Simulation summary

We ran PBE0-D3(BJ)//ωB97X-D3(BJ) on POCl3 → PCl3 + O (gas phase) (remark: not checked against measurements) and found that its 0 K bond dissociation energy is 5.15 eV. When the gas-phase dissociation V(iPr)Cl3 → V(iPr)Cl2 + Cl is calculated with PBE0-D3(BJ)//ωB97X-D3(BJ) (remark: not checked against measurements), the 0 K bond dissociation energy is 3.39 eV. We ran PBE0-D3(BJ)//ωB97X-D3(BJ) on the gas-phase dissociation RhMe(CO) → Rh(CO) + CH3 (remark: not checked against measurements) and found that its 0 K bond dissociation energy is 2.27 eV. When the gas-phase dissociation SnMe(CF3) → Sn(CF3) + CH3 is calculated with B2GP-PLYP-D3(BJ)//ωB97X-D3(BJ) (remark: not checked against measurements), the 0 K bond dissociation energy is 2.37 eV. When the gas-phase dissociation Ir(C5Me5)(CO) → Ir(C5Me5) + CO is calculated with PBE0-D3(BJ)//ωB97X-D3(BJ) (remark: not checked against measurements; a ground state's spin is unsure), the 0 K bond dissociation energy is 3.11 eV. We ran PBE0-D3(BJ)//ωB97X-D3(BJ) on the gas-phase dissociation GeH2Br2 → GeHBr2 + H (remark: not checked against measurements) and found that its 0 K bond dissociation energy is 3.18 eV. We ran PBE0-D3(BJ)//ωB97X-D3(BJ) on the gas-phase dissociation Sb(NMe2) → Sb + NMe2 (remark: not checked against measurements; a ground state's spin is unsure) and found that its 0 K bond dissociation energy is 1.86 eV. We ran r²SCAN-D4//ωB97X-D3(BJ) on SnClBr3 → SnClBr2 + Br (gas phase) (remark: not checked against measurements) and found that its 0 K bond dissociation energy is 2.91 eV. We ran r²SCAN-D4//ωB97X-D3(BJ) on SiCl3(OAc) → SiCl2(OAc) + Cl (gas phase) (remark: not checked against measurements) and found that its 0 K bond dissociation energy is 4.62 eV. We ran CCSD(T)//ωB97X-D3(BJ) on the gas-phase dissociation iPrCpH → C8H11 (SMILES C[C](C)C1=CC=CC1) + H (parent molecule: 1-isopropylcyclopentadiene) (remark: not checked against measurements) and found that its 0 K bond dissociation energy is 3.31 eV. When the gas-phase dissociation PhCF3 → C7H5F2 (SMILES F[C](F)c1ccccc1) + F (parent molecule: trifluoromethylbenzene) is calculated with PBE0-D3(BJ)//ωB97X-D3(BJ) (remark: not checked against measurements), the 0 K bond dissociation energy is 4.85 eV. We ran CCSD(T)//ωB97X-D3(BJ) on the gas-phase dissociation Si(OH)2(OMe) → Si(OH)(OMe) + OH (remark: not checked against measurements) and found that its 0 K bond dissociation energy is 3.37 eV. When CH2FCF2 → C2HF3 + H (gas phase) (parent molecule: 1,1,2-trifluoroethyl radical) is calculated with PBE0-D3(BJ)//ωB97X-D3(BJ) (remark: not checked against measurements), the 0 K bond dissociation energy is 1.88 eV. When the gas-phase dissociation Al(O2CH) → Al + O2CH is calculated with B2GP-PLYP-D3(BJ)//ωB97X-D3(BJ) (remark: not checked against measurements), the 0 K bond dissociation energy is 5.49 eV. We ran CCSD(T)//ωB97X-D3(BJ) on the gas-phase dissociation BClBr → BCl + Br (remark: not checked against measurements) and found that its 0 K bond dissociation energy is 2.51 eV. When bond scission in a free TiF(NH2) molecule to form TiF and NH2 is calculated with CCSD(T)//ωB97X-D3(BJ) (remark: not checked against measurements), the 0 K bond dissociation energy is 4.19 eV.